r²SCAN predicts that GaAl2B2P5 in Cm (+4.5% uniaxial strain along [010], other dimensions held) has a total energy per atom referenced to zero strain of 19.30 meV atom⁻¹ and a σ (uniaxial, tension positive) of 7.873 GPa.

CHGNet 0.3.0 (machine-learned potential) gives GaSc2N3 in Immm (+2.4% biaxial strain in the (001) plane, other dimensions held) a total energy per atom referenced to zero strain of 15.03 meV atom⁻¹ and a mean in-plane normal stress in the tension-positive convention of 8.805 GPa.

rSCAN predicts that delafossite AgInO2 in R-3m (-3% uniaxial strain along [11-20], other dimensions held) has a total energy per atom referenced to zero strain of 8.518 meV atom⁻¹ and a σ (uniaxial, tension positive) of -5.937 GPa.

PET-OMat-S (machine-learned potential) gives Mg4TeSe3 in Pm-3m (+2% biaxial strain in the (111) plane, other dimensions held) a total energy per atom referenced to zero strain of 7.389 meV atom⁻¹ and a mean in-plane normal stress in the tension-positive convention of 2.512 GPa.

GGA-PBEsol gives LiIBr2 in P63/mmc (+1% uniaxial strain along [1-100]) a total energy per atom referenced to zero strain of 0.162 meV atom⁻¹ and a σ (uniaxial, tension positive) of 0.171 GPa.

PET-OMat-S (machine-learned potential) gives AlFeCr2 in Pmmm (+2.4% biaxial strain in the (001) plane) a total energy per atom referenced to zero strain of 10.72 meV atom⁻¹ and a mean in-plane normal stress in the tension-positive convention of 5.774 GPa.

GGA-PBEsol gives Ba3Sb2O8 in R-3m (-2.4% biaxial strain in the (0001) plane) a total energy per atom referenced to zero strain of 6.547 meV atom⁻¹ and a mean in-plane normal stress in the tension-positive convention of -2.653 GPa.

OFR2 gives Zn2Mg2SeTe3 in P-4m2 (+2.25% shear strain between [100] and [001]) a total energy per atom referenced to zero strain of 0.927 meV atom⁻¹ and a shear stress σ_s of 0.473 GPa.

GGA-PBEsol predicts that Li2TlPO4 in I-42m (-1.5% uniaxial strain along [100]) has a total energy per atom referenced to zero strain of 0.501 meV atom⁻¹ and a σ (uniaxial, tension positive) of -0.766 GPa.

rSCAN predicts that Al2NP in R3m (-3% biaxial strain in the (0001) plane) has a total energy per atom referenced to zero strain of 22.89 meV atom⁻¹ and a mean in-plane normal stress in the tension-positive convention of -7.729 GPa.

GGA-PBEsol predicts that half-Heusler PtHfGe (+1.2% uniaxial strain along [001]) has a total energy per atom referenced to zero strain of 1.045 meV atom⁻¹ and a σ (uniaxial, tension positive) of 1.508 GPa.

GGA-PBEsol predicts that PbLaO2Br in I4mm (+2% biaxial strain in the (001) plane) has a total energy per atom referenced to zero strain of 6.432 meV atom⁻¹ and a mean in-plane normal stress in the tension-positive convention of 2.369 GPa.